PBE predicts that the (0 1 0) face of TiSi in Cmmm (slab thickness = 4.1 Å) (remark: doubtful: it includes the strain energy of another functional's geometry) has a surface energy of 1.01 J m-2.